First-principles data

HZO (#88) was studied in DFT (PBE), where its lattice constant a equals 5.104 Å, its lattice constant c equals 10.49 Å, its density equals 8.112 g/cm³, its mean distance to the nearest neighbour equals 2.067 Å, its shortest distance from Hf to its first shell of neighbours equals 2.093 Å and its longest distance from Hf to its first shell of neighbours equals 2.093 Å.

Within DFT (PBEsol), ZrHfSi₄ (#13) is found to have an energy of formation of -0.64 eV/atom.

Within DFT (PBEsol), Fe5Si3 (P63/mcm) (remark: doubtful: it includes the strain energy of another functional's geometry) is found to have an energy of formation of -0.44 eV/atom. As measured, it has a formation enthalpy of -245 kJ/mol (298 K).

Hf₃Nb₃Al₆C₁₀ (#156) (at 10 GPa) was studied in vdW-DF2, where its density of states within about 0.4 eV of the Fermi level equals 0.210 states/eV per atom.

Within DFT (PBEsol), a sheet of NbWSe₃S (under an in-plane biaxial strain of +0.8%) is found to have a density of states within about 0.2 eV of the Fermi level of 0.616 states/eV per atom, an energy relative to the unstrained cell of 1.362 meV/atom and a mean in-plane stress, positive in tension of 1.054 N/m.

Within HSE06@PBE, a sheet of W3MoO8 is found to have a calculated smallest direct gap of 2.632 eV.

Within PET-OMAD-S (machine-learned potential), ZrNb7N8 (C2/m) (-1% biaxial strain in the (010) plane) is found to have an energy relative to the unstrained cell of 2.862 meV/atom and a mean in-plane stress, positive in tension of -4.481 GPa.

HfSnO4 (Cmmm) (+0.5% biaxial strain in the (001) plane) was studied in DFT (PBEsol), where its volume equals 12.4 Å³/atom.

Within TPSS, B2 TiCo is found to have a density of states within about 0.2 eV of the Fermi level of 0.731 states/eV per atom, a mean Fermi velocity of 3.913 10⁵ m/s and a largest spin moment on one atom of 1.119 μB.

TaWGe₂Si₂ (#38) was studied in PET-OMat-S (machine-learned potential), where its energy of formation equals -0.18 eV/atom.

vacancy-ordered double perovskite cesium platinum iodide (under biaxial strain of +1.6% in the (111) plane) was studied in DFT (r2SCAN), where its energy relative to the unstrained cell equals 1.429 meV/atom and its mean in-plane stress, positive in tension equals 0.309 GPa.

Within spline MEAM (force field), body-centered cubic tantalum (under biaxial strain of -2% in the (001) plane) is found to have an energy relative to the unstrained cell of 11.62 meV/atom and a mean in-plane stress, positive in tension of -5.386 GPa.